DFT results

Task: estimate the HSE result for Va_Mg in MgAl2Se4 (space group No. 166).
Answer: transition level above valence band (-1/-2) 0.98 eV and transition level below conduction band (-1/-2) 1.10 eV

Task: estimate the DD-RSH-CAM result for N_O in Ge2ON2 (space group No. 36).
Answer: transition level above valence band (0/-1) 3.39 eV and transition level below conduction band (0/-1) 2.33 eV

Task: estimate the HSE result for Va_Ga in InGa3N4 (space group No. 8) (2a (0.75, 0, 0.09)) (remark: further charges may be stable).
Answer: transition level above valence band (+3/+2) 0.37 eV, transition level below conduction band (+3/+2) 1.81 eV, transition level above valence band (+2/+1) 0.67 eV, transition level below conduction band (+2/+1) 1.51 eV, transition level above valence band (+1/-1) 1.27 eV and transition level below conduction band (+1/-1) 0.91 eV

Task: estimate the r2SCAN with HSE06 band edges result for In_Sc in Sc3InS6 (space group No. 146) (3a (0, 0, 0)) (remark: further charges may be stable).
Answer: transition level above valence band (+4/0) 0.10 eV and transition level below conduction band (+4/0) 2.30 eV